Task: estimate the HSE result for CsTiI$_{3}$ (cesium titanium iodide) [P6$_{3}$/mmc] (biaxially strained by +2% in the (10$\bar{1}$0) plane, cell otherwise fixed).
Answer: net moment 0.40 μB/atom

Task: estimate the GGA-PBEsol result for CdMnS$_{2}$ (cadmium manganese sulfide) [Cm] (+1% biaxial strain parallel to (100)).
Answer: net moment 0.00 μB/atom

Q: What does DFT-LDA give for S3 Se1 V1 W1 [P3m1] (6 GPa)?
A: The net moment is 0.02 μB/atom.

Task: estimate the DFT-LDA result for CoAuAl intermetallic [F$\bar{4}$3m] (remark: not the ground state).
Answer: net moment 0.48 μB/atom